Zr3NbGa2C2 (P3m1) | DFT-PBEsol | density of states within about 0.4 eV of the Fermi energy: 0.374 states/eV per atom
Hf2ZrCr3N6 (P-62m) | HSEsol (remark: doubtful: the average over energy may be far from the value at the Fermi level itself, and can even change the other way) | density of states within about 0.4 eV of the Fermi energy: 0.307 states/eV per atom